Relaxed structures from a DFT study of interstitial Ni at the As core of the Frank partial of vacancy type in GaAs (F-43m)

They can include metastable forms and reference structures, such as a clean host or a free molecule. Learned potentials proposed many of the starting structures, and made any amorphous part.

The defect in the dipole's cell (As308Ga308Ni, charge +1, net moment 1 μB), relaxed in r2SCAN:
617
Lattice="21.3215 -21.2769 -1.8854 20.0624 21.2769 1.9412 0 0 16.0337" pbc="T T T"
As 23.973 -11.879 0.047
Ga 26.29 -11.044 0.028
As 26.294 -8.586 0.032
Ga 28.535 -7.607 0.01
As 33.065 -7.427 0.038
Ga 7.86 -6.664 0.039
As 28.509 -5.201 0.023
Ga 24.009 -4.547 0.041
As 7.899 -4.199 0.025
Ga 30.552 -3.876 0.037
Ga 10.264 -3.658 -0.045
Ga 3.349 -2.972 0.025
As 24.101 -2.113 0.04
Ga 29.539 -1.695 0.035
Ga 26.362 -1.225 0.022
As 3.491 -0.486 0.035
As 37.71 -0.353 0.047
As 19.109 -18.344 0.088
Ga 21.496 -17.582 0.089
As 21.59 -15.12 0.068
Ga 23.948 -14.343 0.055
Ga 16.949 -14.105 0.074
As 17.004 -11.64 0.067
Ga 19.349 -10.952 0.062
Ga 12.432 -10.415 0.074
As 19.38 -8.502 0.06
As 12.447 -7.961 0.084
Ga 21.701 -7.758 0.051
Ga 14.814 -7.4 0.056
Ga 35.276 -6.246 0.056
As 21.708 -5.313 0.052
As 14.844 -4.966 0.058
Ga 17.191 -4.339 0.064
As 35.279 -3.725 0.052
Ga 37.64 -2.847 0.055
As 17.246 -1.917 0.087
Ga 19.562 -1.177 0.067
Ga 12.656 -0.727 0.082
As 12.703 1.602 0.876
As 7.396 6.162 1.925
Ga 9.456 7.635 1.851
As 14.119 7.707 1.949
As 9.517 10.086 1.89
Ga 11.684 11.37 1.927
Ga 27.476 -14.302 2.024
As 27.481 -11.795 2.036
Ga 29.673 -10.589 2.033
As 29.755 -8.134 2.04
Ga 25.152 -7.77 2.04
Ga 31.89 -6.762 2.049
As 25.151 -5.319 2.042
Ga 27.408 -4.384 2.028
As 31.885 -4.258 2.045
As 4.489 -3.859 2.03
Ga 6.874 -3.216 2.04
Ga 34.055 -2.925 2.05
As 27.725 -1.954 2.031
Ga 22.995 -1.253 2.049
As 7.134 -0.719 2.039
As 34.066 -0.302 2.04
Ga 4.8 0.298 2.018
Ga 38.95 0.454 2.049
Ga 31.873 0.993 2.029
As 22.988 1.175 2.046
Ga 25.296 1.951 2.033
As 4.981 2.804 1.999
As 32.158 3.474 2.02
Ga 7.404 3.557 1.984
Ga 34.543 4.028 2.022
As 25.302 4.357 2.024
Ga 27.648 4.921 2.02
Ga 20.837 5.302 2.028
As 34.655 6.514 2.01
As 27.728 7.353 2.005
As 20.852 7.739 1.997
Ga 30.106 7.855 2.006
Ga 23.167 8.474 1.998
Ga 16.37 8.611 1.978
As 30.126 10.311 1.996
As 23.188 10.915 1.983
As 16.321 11.048 1.957
Ga 25.529 11.59 1.987
Ga 18.627 11.875 1.969
As 25.557 14.035 1.975
As 18.641 14.328 1.956
Ga 20.98 15.101 1.965
As 21.041 17.56 1.956
As 22.685 -18.411 2.096
Ga 17.94 -17.492 2.091
As 25.131 -15.153 2.059
As 18.068 -15.014 2.077
Ga 20.429 -14.28 2.074
As 20.482 -11.817 2.065
As 13.55 -11.343 2.068
Ga 22.818 -11.049 2.054
Ga 15.901 -10.722 2.071
As 22.843 -8.591 2.052
As 15.923 -8.271 2.071
As 8.958 -7.583 2.051
Ga 18.27 -7.628 2.065
Ga 11.307 -6.983 2.059
As 18.294 -5.19 2.069
As 11.319 -4.499 2.06
Ga 20.608 -4.459 2.059
Ga 13.727 -4.142 2.07
As 20.687 -2.021 2.062
As 13.706 -1.743 2.082
Ga 16.085 -1.09 2.075
As 16.259 1.306 2.087
Ga 18.531 2.091 2.063
As 18.546 4.521 2.05
Ga 14.039 5.324 2.199
As 11.61 4.894 2.669
As 12.728 1.535 3.377
As 10.869 7.003 3.718
Ga 12.934 8.355 3.935
As 12.902 10.768 3.936
As 15.153 14.269 3.948
As 17.504 17.604 3.948
As 19.968 20.875 3.944
Ga 26.278 -11.046 4.043
As 26.283 -8.585 4.046
As 12.45 -7.947 4.041
Ga 28.506 -7.57 4.037
As 28.493 -5.175 4.043
Ga 24.012 -4.55 4.05
Ga 30.548 -3.872 4.047
Ga 3.349 -2.97 4.025
Ga 29.536 -1.692 4.02
Ga 26.364 -1.229 4.046
As 3.492 -0.484 3.997
Ga 1.157 0.394 3.992
As 30.533 0.501 4.038
Ga 35.359 0.517 4.036
As 26.395 1.15 4.047
Ga 15.054 2.125 4.016
As 8.544 2.596 4.032
As 35.62 3.046 4.03
Ga 3.756 3.646 3.984
As 28.737 4.114 4.044
As 21.918 4.449 4.041
Ga 31.125 4.474 4.037
Ga 24.225 5.189 4.045
As 31.214 6.931 4.016
Ga 33.578 7.474 4.017
As 24.276 7.617 4.003
As 17.457 7.788 3.998
Ga 26.616 8.267 3.988
Ga 19.753 8.589 4.005
As 26.644 10.7 3.986
As 19.755 11.035 3.979
Ga 29.018 11.236 3.998
Ga 15.149 11.8 3.96
Ga 22.081 11.79 3.985
As 22.116 14.244 3.972
Ga 24.468 14.948 3.981
Ga 17.473 15.138 3.958
Ga 19.872 18.399 3.955
As 19.11 -18.345 4.098
Ga 21.497 -17.585 4.1
As 21.588 -15.122 4.08
Ga 23.945 -14.346 4.069
Ga 16.949 -14.11 4.079
As 23.965 -11.881 4.06
As 17.004 -11.645 4.072
Ga 19.35 -10.954 4.07
Ga 12.439 -10.402 4.057
As 19.381 -8.504 4.067
Ga 21.704 -7.76 4.058
Ga 14.814 -7.381 4.083
As 33.072 -7.448 4.051
Ga 7.861 -6.658 4.059
Ga 35.277 -6.252 4.063
As 21.711 -5.314 4.06
As 14.838 -4.943 4.096
Ga 17.188 -4.331 4.074
As 7.9 -4.187 4.064
As 35.279 -3.729 4.052
Ga 37.638 -2.847 4.063
As 24.102 -2.116 4.055
As 17.243 -1.909 4.065
Ga 19.558 -1.171 4.055
Ga 12.688 -0.783 4.115
As 37.709 -0.353 4.051
Ga 8.242 0.085 4.133
As 19.559 1.26 4.094
Ga 21.861 2.015 4.051
As 15.21 4.513 4.122
Ga 17.469 5.358 4.06
Ga 10.266 -3.661 4.165
Ga 10.988 3.118 4.246
As 10.345 -1.236 4.803
Ga 28.611 1.826 4.8
Ga 9.547 7.371 5.824
As 9.594 9.909 5.843
As 7.358 6.15 5.9
As 14.009 7.536 5.95
Ga 11.685 11.339 5.94
Ga 27.495 -14.311 6.048
As 27.492 -11.804 6.038
Ga 29.711 -10.649 5.968
As 29.77 -8.175 6.011
Ga 31.888 -6.767 6.047
Ga 27.403 -4.371 6.05
As 4.467 -3.858 6.037
As 27.74 -1.945 6.048
As 34.125 -0.334 6.048
Ga 4.662 0.331 6.021
Ga 31.932 0.872 6.039
Ga 25.22 1.911 6.041
As 4.952 2.815 5.991
As 32.155 3.409 6.029
Ga 7.37 3.6 6.008
Ga 34.528 4.019 6.032
As 25.343 4.339 6.031
Ga 27.673 5.057 6.026
As 34.654 6.506 6.024
As 27.714 7.453 6.012
As 20.867 7.733 6.005
Ga 30.11 7.875 6.014
Ga 16.266 8.525 5.991
Ga 23.178 8.478 6.007
As 30.136 10.327 6.005
As 23.193 10.917 5.991
As 16.29 10.987 5.967
Ga 25.537 11.575 5.997
Ga 18.6 11.846 5.979
As 25.563 14.027 5.988
As 18.629 14.307 5.965
Ga 20.971 15.092 5.972
As 21.039 17.554 5.961
As 22.691 -18.41 6.108
Ga 17.937 -17.491 6.098
As 25.141 -15.152 6.072
As 18.065 -15.012 6.086
Ga 20.426 -14.279 6.083
As 20.48 -11.816 6.075
As 13.54 -11.322 6.074
Ga 22.814 -11.047 6.065
Ga 15.901 -10.736 6.077
As 22.84 -8.588 6.064
As 15.926 -8.29 6.074
Ga 25.148 -7.768 6.053
As 8.977 -7.588 6.059
Ga 18.268 -7.631 6.072
Ga 11.36 -7.102 6.072
As 25.15 -5.316 6.055
As 18.289 -5.195 6.075
As 11.408 -4.672 6.076
Ga 20.603 -4.464 6.065
As 31.885 -4.258 6.051
Ga 13.739 -4.007 6.092
Ga 6.833 -3.182 6.058
Ga 34.069 -2.944 6.057
As 20.657 -2.029 6.068
As 13.846 -1.553 6.127
Ga 22.97 -1.263 6.056
Ga 16.2 -1.034 6.084
As 6.92 -0.647 6.073
Ga 38.958 0.452 6.057
As 22.941 1.164 6.053
As 16.047 1.371 6.129
Ga 18.386 2.11 6.08
As 18.523 4.535 6.084
Ga 13.901 5.086 6.084
Ga 20.823 5.292 6.051
As 12.111 3.429 6.366
As 10.378 -1.195 7.332
Ga 28.611 1.827 7.273
As 10.715 6.866 7.851
Ga 12.838 8.215 7.943
As 12.878 10.673 7.941
Ga 26.289 -11.047 8.048
Ga 28.531 -7.604 8.026
As 28.506 -5.199 8.041
As 7.914 -4.183 8.04
Ga 10.275 -3.629 7.977
Ga 3.351 -2.964 8.041
Ga 26.359 -1.223 8.04
As 3.494 -0.478 8.05
Ga 8.329 0.193 7.951
Ga 1.158 0.394 8.029
As 30.532 0.501 8.038
As 26.396 1.156 8.035
As 8.584 2.815 8.03
As 35.619 3.043 8.036
Ga 3.766 3.648 7.996
As 28.737 4.12 8.013
As 21.927 4.446 8.049
Ga 31.126 4.475 8.017
Ga 24.231 5.188 8.02
As 31.215 6.932 8.016
Ga 33.575 7.489 8.021
As 24.275 7.617 8.016
As 17.457 7.782 7.99
Ga 26.616 8.266 8.034
Ga 19.752 8.584 7.997
As 26.643 10.698 8.012
As 19.754 11.031 7.984
Ga 29.016 11.234 8.009
Ga 15.116 11.765 7.961
Ga 22.08 11.789 7.991
As 15.143 14.249 7.955
As 22.112 14.243 7.98
Ga 24.462 14.949 7.984
Ga 17.465 15.129 7.965
As 17.503 17.6 7.955
Ga 19.876 18.4 7.963
As 19.991 20.877 7.952
As 19.106 -18.345 8.103
Ga 21.491 -17.582 8.104
As 21.589 -15.12 8.087
Ga 23.947 -14.341 8.076
Ga 16.951 -14.106 8.091
As 23.971 -11.879 8.066
As 17.005 -11.641 8.084
Ga 19.349 -10.952 8.079
Ga 12.434 -10.412 8.09
As 26.292 -8.588 8.052
As 19.38 -8.502 8.077
As 12.448 -7.956 8.1
Ga 21.701 -7.758 8.068
Ga 14.813 -7.391 8.07
As 33.069 -7.449 8.052
Ga 7.867 -6.654 8.055
Ga 35.274 -6.257 8.07
As 21.707 -5.312 8.069
As 14.843 -4.955 8.07
Ga 24.007 -4.547 8.058
Ga 17.189 -4.329 8.08
Ga 30.549 -3.874 8.055
As 35.279 -3.732 8.067
Ga 37.637 -2.851 8.071
As 24.098 -2.113 8.057
As 17.239 -1.908 8.104
Ga 29.537 -1.693 8.053
Ga 19.555 -1.175 8.085
Ga 12.693 -0.594 8.104
As 37.707 -0.356 8.062
Ga 35.359 0.514 8.06
As 19.561 1.257 8.054
Ga 21.862 2.013 8.057
Ga 10.718 4.35 8.138
As 15.112 4.522 8.126
Ga 17.391 5.354 8.085
Ga 14.946 2.118 8.232
As 12.589 1.74 8.888
Ga 9.474 7.573 9.806
As 14.101 7.664 9.947
As 9.535 10.033 9.895
Ga 11.686 11.342 9.933
Ga 29.679 -10.605 10.023
As 29.758 -8.146 10.046
Ga 27.405 -4.382 10.045
As 4.501 -3.846 10.043
Ga 6.889 -3.186 10.04
As 27.722 -1.952 10.048
As 7.168 -0.671 10.023
Ga 4.808 0.306 10.028
Ga 31.873 0.993 10.046
As 4.963 2.809 10.016
As 32.159 3.473 10.037
Ga 7.362 3.602 10.011
Ga 34.544 4.028 10.038
As 25.303 4.357 10.044
Ga 27.649 4.921 10.038
Ga 20.827 5.302 10.048
As 7.367 6.179 9.954
As 34.656 6.513 10.027
As 27.729 7.354 10.022
As 20.852 7.74 10.013
Ga 30.108 7.854 10.023
Ga 23.167 8.476 10.015
Ga 16.348 8.592 9.984
As 30.129 10.31 10.013
As 23.192 10.919 9.999
As 16.312 11.031 9.97
Ga 25.532 11.596 10.004
Ga 18.619 11.868 9.983
As 25.564 14.043 9.991
As 18.639 14.322 9.972
Ga 20.979 15.101 9.981
As 21.043 17.561 9.972
As 22.677 -18.412 10.111
Ga 17.94 -17.493 10.108
As 25.128 -15.155 10.084
As 18.068 -15.015 10.095
Ga 20.429 -14.281 10.092
Ga 27.473 -14.305 10.06
As 20.482 -11.817 10.083
As 27.48 -11.798 10.059
As 13.551 -11.343 10.083
Ga 22.817 -11.049 10.073
Ga 15.902 -10.721 10.086
As 22.842 -8.591 10.07
As 15.923 -8.269 10.084
Ga 25.15 -7.77 10.057
As 8.961 -7.583 10.063
Ga 18.269 -7.625 10.081
Ga 11.309 -6.977 10.074
Ga 31.891 -6.769 10.055
As 25.15 -5.319 10.059
As 18.292 -5.187 10.085
As 11.322 -4.492 10.077
Ga 20.606 -4.457 10.075
As 31.886 -4.264 10.057
Ga 13.728 -4.12 10.077
Ga 34.054 -2.928 10.063
As 20.683 -2.02 10.078
As 13.697 -1.72 10.085
Ga 22.992 -1.252 10.066
Ga 16.076 -1.078 10.097
As 34.065 -0.304 10.056
Ga 38.948 0.454 10.063
As 22.987 1.175 10.061
As 16.249 1.316 10.106
Ga 25.295 1.951 10.05
Ga 18.519 2.094 10.079
As 18.535 4.523 10.067
Ga 13.995 5.273 10.146
As 11.571 4.753 10.53
As 12.729 1.495 11.41
As 10.865 6.89 11.676
Ga 12.909 8.292 11.928
As 12.896 10.721 11.945
Ga 28.51 -7.575 12.043
Ga 3.347 -2.973 12.037
Ga 29.537 -1.693 12.034
As 3.487 -0.488 12.001
Ga 1.154 0.392 12.003
Ga 15.029 2.113 12.037
As 8.53 2.576 12.032
As 35.62 3.046 12.047
Ga 3.742 3.643 12.002
As 31.215 6.931 12.033
Ga 33.579 7.474 12.033
As 24.276 7.617 12.019
As 17.448 7.783 12.007
Ga 26.616 8.268 12.004
Ga 19.746 8.587 12.017
As 26.645 10.701 12.001
As 19.753 11.034 11.993
Ga 29.02 11.235 12.012
Ga 15.138 11.78 11.972
Ga 22.081 11.793 12
As 22.121 14.248 11.988
As 15.15 14.255 11.962
Ga 24.475 14.957 11.997
Ga 17.469 15.131 11.973
As 17.501 17.598 11.963
Ga 19.869 18.396 11.97
As 19.964 20.873 11.957
As 19.11 -18.345 12.116
Ga 21.497 -17.587 12.119
As 21.589 -15.123 12.1
Ga 23.945 -14.347 12.091
Ga 16.948 -14.11 12.096
As 23.965 -11.882 12.079
As 17.003 -11.644 12.088
Ga 19.349 -10.954 12.087
Ga 26.278 -11.044 12.061
Ga 12.439 -10.403 12.072
As 26.284 -8.584 12.064
As 19.381 -8.503 12.083
As 12.45 -7.95 12.054
Ga 21.703 -7.759 12.075
Ga 14.813 -7.381 12.095
As 33.071 -7.45 12.058
Ga 7.859 -6.664 12.066
Ga 35.277 -6.252 12.073
As 21.71 -5.314 12.077
As 28.495 -5.179 12.055
As 14.837 -4.943 12.101
Ga 24.011 -4.549 12.066
Ga 17.186 -4.329 12.091
As 7.898 -4.196 12.063
Ga 30.55 -3.873 12.059
As 35.279 -3.729 12.066
Ga 37.638 -2.847 12.078
As 24.101 -2.115 12.071
As 17.238 -1.907 12.083
Ga 19.555 -1.171 12.074
Ga 26.364 -1.23 12.063
Ga 12.687 -0.8 12.143
As 37.709 -0.353 12.067
As 30.534 0.5 12.055
Ga 35.359 0.516 12.052
As 26.396 1.15 12.063
As 19.562 1.261 12.105
Ga 21.863 2.016 12.066
As 28.738 4.113 12.06
As 21.913 4.449 12.058
As 15.166 4.506 12.109
Ga 31.126 4.474 12.054
Ga 24.222 5.189 12.062
Ga 17.436 5.352 12.07
Ga 10.262 -3.67 12.183
Ga 8.24 0.068 12.15
Ga 10.975 3.089 12.201
As 10.339 -1.253 12.831
Ga 28.611 1.825 12.817
Ga 9.547 7.347 13.763
As 9.588 9.902 13.841
As 7.372 6.11 13.931
Ga 11.683 11.335 13.937
Ga 29.707 -10.648 13.972
As 29.772 -8.173 14.02
As 6.879 -0.719 14.045
Ga 4.646 0.312 14.031
As 4.941 2.798 14.001
As 32.156 3.409 14.046
Ga 7.364 3.538 14.01
Ga 34.529 4.019 14.049
As 25.343 4.338 14.046
Ga 27.674 5.057 14.042
As 34.653 6.506 14.04
As 14.01 7.542 13.968
As 27.714 7.452 14.028
As 20.862 7.732 14.018
Ga 30.11 7.875 14.03
Ga 16.272 8.528 14.001
Ga 23.175 8.476 14.021
As 30.135 10.326 14.021
As 23.19 10.915 14.006
As 16.29 10.989 13.983
Ga 25.535 11.572 14.011
Ga 18.601 11.846 13.993
As 25.56 14.024 14.003
As 18.628 14.307 13.981
Ga 20.97 15.091 13.987
As 21.037 17.553 13.975
As 22.696 -18.411 14.127
Ga 17.938 -17.491 14.116
As 25.152 -15.158 14.09
As 18.064 -15.012 14.104
Ga 20.424 -14.28 14.1
Ga 27.509 -14.317 14.065
As 20.48 -11.816 14.091
As 27.494 -11.809 14.052
As 13.539 -11.323 14.091
Ga 22.814 -11.046 14.082
Ga 15.899 -10.735 14.092
As 22.841 -8.588 14.08
As 15.924 -8.29 14.089
Ga 25.149 -7.765 14.069
As 8.972 -7.591 14.073
Ga 18.268 -7.633 14.089
Ga 11.357 -7.115 14.086
Ga 31.889 -6.765 14.056
As 25.151 -5.314 14.071
As 18.289 -5.197 14.09
As 11.407 -4.689 14.09
Ga 20.603 -4.465 14.082
Ga 27.406 -4.375 14.064
As 31.886 -4.256 14.064
Ga 13.741 -4.037 14.107
As 4.449 -3.88 14.051
Ga 6.813 -3.23 14.057
Ga 34.07 -2.943 14.071
As 20.659 -2.03 14.083
As 27.743 -1.948 14.063
As 13.849 -1.59 14.14
Ga 22.971 -1.263 14.073
Ga 16.198 -1.044 14.109
As 34.126 -0.334 14.064
Ga 38.959 0.452 14.073
Ga 31.933 0.871 14.055
As 22.942 1.164 14.068
As 16.064 1.365 14.131
Ga 25.222 1.911 14.058
Ga 18.401 2.108 14.093
As 18.505 4.535 14.094
Ga 13.964 5.093 14.127
Ga 20.812 5.292 14.064
As 12.07 3.5 14.321
Ga 28.612 1.827 15.29
As 10.326 -1.232 15.358
As 10.734 7.176 15.865
Ga 8.197 0.089 15.963
Ga 1.158 0.393 16.047
As 8.497 2.59 16.013
Ga 3.775 3.64 16.015
As 28.737 4.12 16.029
Ga 31.126 4.476 16.034
Ga 24.23 5.187 16.033
As 31.214 6.933 16.033
Ga 33.574 7.489 16.038
As 24.273 7.616 16.031
As 17.457 7.789 16.008
Ga 12.928 8.335 15.965
Ga 26.614 8.264 16.05
Ga 19.755 8.584 16.013
As 26.64 10.695 16.027
As 12.897 10.756 15.958
As 19.752 11.029 16
Ga 29.012 11.232 16.024
Ga 15.142 11.802 15.979
Ga 22.076 11.783 16.007
As 22.104 14.234 15.996
As 15.151 14.274 15.971
Ga 24.452 14.933 16
Ga 17.474 15.141 15.981
As 17.507 17.607 15.971
Ga 19.879 18.403 15.979
As 19.993 20.879 15.968
As 30.533 0.5 16.054
Ga 35.36 0.515 16.077
As 26.397 1.154 16.052
As 19.568 1.254 16.07
Ga 21.867 2.012 16.074
Ni 10.818 2.626 16.086
As 35.619 3.044 16.054
As 21.925 4.446 16.059
Ga 17.405 5.363 16.108
Ga 15.022 2.142 16.224
As 15.112 4.541 16.188
Ga 11.085 4.873 16.266
